Q: What does r2SCAN with HSE06 band edges give for O on the N site in α-N₄Si₃ (Wyckoff 6c, x = 0.0, y = 0.69, z = 0.04)?
A: The (+/-) transition level above the valence band is 4.21 eV and the (+/-) transition level below the conduction band is 1.92 eV.

Task: estimate the r2SCAN+rVV10 result for hexagonal AsBaCu(0001) surface (P6₃/mmc, No. 194) (terminated by a half layer of Ba over CuAs).
Answer: surface energy 1.06 J m-2

Task: estimate the r2SCAN+rVV10 with HSE06 band edges result for Cl on the O site in monoclinic BrHORb₂ (P2₁/m, No. 11) (growth conditions giving the lowest defect formation energy).
Answer: formation energy (charge +1, Fermi level at VBM) 0.22 eV, formation energy (charge 0, Fermi level at VBM) 3.54 eV and formation energy (charge -1, Fermi level at VBM) 7.17 eV

Task: estimate the DFT-r2SCAN result for orthorhombic MgO₅Se₂(0 1 0) surface (Pbcn, No. 60) (terminated by 2 O over 2 Se and MgO₃).
Answer: isotropic part of the surface stress tensor (positive for tension) 1.6 N/m

Q: What does DFT-HSE06 give for a Sb-on-Se antisite in orthorhombic Sb₂Se₃ (Pnma, No. 62) (Wyckoff 4c, x = 0.37, y = 0.25, z = 0.55)?
A: The (+/-) transition level above the valence band is 0.82 eV and the (+/-) transition level below the conduction band is 0.62 eV.

Q: What does DFT-r2SCAN give for N on the O site complexed with Al on the Sc site in cubic O₃Sc₂ (remark: the host may rearrange around Al_Sc–N_O(+3))?
A: The (4+/3+) transition level above the valence band is 0.38 eV and the (3+/2+) triple donor level above the valence band is 0.72 eV.

Q: What does DFT-r2SCAN give for trigonal CaF₆Pt(101̄2) surface (P3̄1c, No. 163) (terminated by 2 F over 2 F)?
A: The surface energy is 0.53 J m-2.

Q: What does DFT-r2SCAN give for a random alloy of Fe1.5Rh0.5MnAl (I4mm)?
A: The V/N is 13.1 Å³/atom.